First-principles data

solution-phase reaction NH2OH + SiF(OH)2(OSiH3) → SiF(OH)2(ONH2) + SiH3(OH) (solvent: water), undissociated species, c = 1 mol/L, pure H2O as implicit solvent only by ωB97M-V/C-PCM//B3LYP-D4 (remark: checked against only a few measurements) => reaction Gibbs energy Δ_rG at 25 °C 22.5 kJ mol⁻¹
gaseous PF2Cl, name: chlorodifluorophosphine by binary-encounter-Bethe (BEB) theory on Hartree-Fock orbitals with an ωB97M-V threshold (remark: not checked against measurements) => total ionisation cross section σ_ion for 12 eV electrons 0.0638 Å², total ionisation cross section σ_ion for 15 eV electrons 0.560 Å², total ionisation cross section σ_ion for 20 eV electrons 1.76 Å², total ionisation cross section σ_ion for 30 eV electrons 4.07 Å², total ionisation cross section σ_ion for 50 eV electrons 6.34 Å², total ionisation cross section σ_ion for 70 eV electrons 7.08 Å²
O on S's site in free-standing monolayer GeS (puckered) by r²SCAN+rVV10+SOC (remark: such values missed their lab check) => trap level E_t − E_v (0/−1) 2.16 eV, trap depth E_c − E_t (0/−1) -0.21 eV, CTL (0/-1) w.r.t. vacuum -3.17 eV
a-Al2O3 (7.2 OH/nm²), reaction [C6H6N]* + MoO2Br2 → Br* + [C6H6N]MoO2Br at a full inhibitor layer of aniline (bound by aniline + OH* → C6H6N* + H2O; 4.5 per nm²), 10 Pa gas pressure, 1.11 nm² cell by transition-state theory on r²SCAN+rVV10 (remark: not checked against measurements; from a constrained structure, not a true saddle; one patch of a glass that a learned potential made; the slab has a lower form; the top may be a constrained point on the way into the layer; with estimated vibrations) => log10 of the net turnover frequency in s⁻¹ at 250 °C, neglecting competing reactions -13.1, log10 of the net turnover frequency in s⁻¹ at 400 °C, neglecting competing reactions -10.4, log10 of the net turnover frequency in s⁻¹ at 550 °C, neglecting competing reactions -8.7